First-principles data

Task: estimate the ωB97M-V//ωB97X-D3(BJ) result for the gas-phase dissociation SiCpF3 → SiCpF2 + F (remark: not checked against measurements).
Answer: bond cleavage energy at 0 K 6.99 eV

Q: What does B2GP-PLYP-D3(BJ)//ωB97X-D3(BJ) give for the gas-phase dissociation GaH2(NH3) → GaH(NH3) + H (remark: not checked against measurements)?
A: The bond cleavage energy at 0 K is 1.93 eV.

Q: What does PBE0-D3(BJ)//ωB97X-D3(BJ) give for the gas-phase dissociation NHiPr → iPr + NH (parent molecule: isopropylaminyl radical) (remark: not checked against measurements)?
A: The bond cleavage energy at 0 K is 3.26 eV.

Task: estimate the PBE0-D3(BJ)//ωB97X-D3(BJ) result for the gas-phase dissociation SiMe2(NHSiMe3) → SiMe(NHSiMe3) + CH3 (remark: not checked against measurements).
Answer: bond cleavage energy at 0 K 2.27 eV

Task: estimate the ωB97M-V//ωB97X-D3(BJ) result for the gas-phase dissociation SnMeF → SnF + CH3 (remark: not checked against measurements).
Answer: bond cleavage energy at 0 K 2.42 eV

Q: What does PBE0-D3(BJ)//ωB97X-D3(BJ) give for the gas-phase dissociation AsMe2 → AsMe + CH3 (remark: not checked against measurements)?
A: The bond cleavage energy at 0 K is 2.53 eV.

Q: What does PBE0-D3(BJ)//ωB97X-D3(BJ) give for the gas-phase dissociation ZnMe(NHtBu) → ZnMe + NHtBu (remark: not checked against measurements)?
A: The bond cleavage energy at 0 K is 3.21 eV.

Task: estimate the ωB97M-V//ωB97X-D3(BJ) result for the gas-phase dissociation GeHEt2 → GeEt2 + H (remark: not checked against measurements).
Answer: bond cleavage energy at 0 K 2.26 eV

Q: What does r²SCAN-D4//ωB97X-D3(BJ) give for the gas-phase dissociation BMe2(OH) → BMe(OH) + CH3 (remark: not checked against measurements)?
A: The bond cleavage energy at 0 K is 4.07 eV.

Q: What does r²SCAN-D4//ωB97X-D3(BJ) give for gas-phase NiI(NH2) fragmenting into Ni(NH2) and atomic iodine (remark: not checked against measurements)?
A: The bond cleavage energy at 0 K is 3.23 eV.

Q: What does r²SCAN-D4//ωB97X-D3(BJ) give for gas-phase OsOF3 fragmenting into OsOF2 and atomic fluorine (remark: not checked against measurements)?
A: The bond cleavage energy at 0 K is 4.04 eV.

Task: estimate the r²SCAN-D4//ωB97X-D3(BJ) result for the gas-phase dissociation SiH2(nBu) → SiH(nBu) + H (remark: not checked against measurements).
Answer: bond cleavage energy at 0 K 3.03 eV

Task: estimate the CCSD(T)//ωB97X-D3(BJ) result for bond breaking in a free AuBr molecule to give neutral Au and Br atoms (remark: not checked against measurements; includes a large, rough spin-orbit shift).
Answer: bond cleavage energy at 0 K 2.57 eV

Q: What does PBE0-D3(BJ)//ωB97X-D3(BJ) give for the gas-phase dissociation Ru(CO)3(PMe3) → Ru(CO)2(PMe3) + CO (remark: not checked against measurements)?
A: The bond cleavage energy at 0 K is 2.04 eV.

Task: estimate the B2GP-PLYP-D3(BJ)//ωB97X-D3(BJ) result for the gas-phase dissociation NO2 → NO + O (remark: not checked against measurements).
Answer: bond cleavage energy at 0 K 3.11 eV

Q: What does B2GP-PLYP-D3(BJ)//ωB97X-D3(BJ) give for the gas-phase dissociation HOCH2CH2OH → CH2OH + CH2OH (parent molecule: ethylene glycol) (remark: not checked against measurements)?
A: The bond cleavage energy at 0 K is 3.49 eV.